DFT results

- Ge2Rh5Si [Pmc21, No. 26]: PBEsol electronic DOS in a window of about ±0.4 eV centered on the Fermi energy 0.515 states/eV per atom, maximum phonon frequency at Γ (simulation cell) 362.8 cm⁻¹, mixing energy relative to Rh5Si3 and Rh5Ge3 in the Pbam structure 12.63 meV per atom
- Zr2CuGe4 [Cmcm], Si substituting for Ge (site 3 of 4), 12.5% Si: HSE06 electronic DOS in a window of about ±0.4 eV centered on the Fermi energy 0.234 states/eV per atom